Simulation summary

1. Ru(0001) (clean) vs. a-SiO2 (4.1 OH nm⁻²), initial uptake of MoOF4 with no inhibitor, p_precursor = 10 Pa: transition-state theory on optB88-vdW//r²SCAN+rVV10 (no better than guessing on published processes) (remark: r2SCAN+rVV10 missed its lab check on sticking probabilities; first steps on ideal surfaces, not a film's selectivity; one patch of a glass that a learned potential made; the slab has a lower form; this approach missed its lab check on selectivity; uptake on Ru(0001) may be too high) log10 of the uptake rate ratio of Ru(0001) to SiO2 at 250 °C 0.1